Crystal	Space group	Method	Result
MnPt5Ag2	I4/mmm	r²SCAN	saturation magnetisation μ_0M_s 0.50 T; spin polarization ratio at the Fermi level -12 %
La3PN5	I4/mcm	r²SCAN	saturation magnetisation μ_0M_s 0.088 T; spin polarization ratio at the Fermi level -82 %
Mn3RhTe8	R-3m	r²SCAN+rVV10	saturation magnetisation μ_0M_s 0.32 T; spin polarization ratio at the Fermi level 45 %
VPt5P	P4/mmm	r²SCAN	saturation magnetisation μ_0M_s 0.23 T; spin polarization ratio at the Fermi level 73 %
Ni7As	Fm-3m	r²SCAN	saturation magnetisation μ_0M_s 0.52 T; spin polarization ratio at the Fermi level -49 %
Sr3FeTiO7	I4mm	r²SCAN+U	saturation magnetisation μ_0M_s 0.31 T; spin polarization ratio at the Fermi level 100 %
Na3AmCl6	R3	r²SCAN+rVV10	saturation magnetisation μ_0M_s 0.27 T
ScInCrCl6	C2	r²SCAN+U+rVV10	saturation magnetisation μ_0M_s 0.19 T